Simulation summary

BN (F-43m), interstitial Fe, charge +2
functional: hybrid DFT (HSE06)
remark: from a small supercell, whose images affect the defect strongly; rough, as a distortion around the defect is nearly unstable
stretching force constant between Fe and B (the 4 nearest B): 18.6 eV/Å²
stretching force constant between Fe and N (the 3 nearest N): 19.7 eV/Å²
stretching force constant between Fe and N (the 4th to 6th nearest N): 17.9 eV/Å²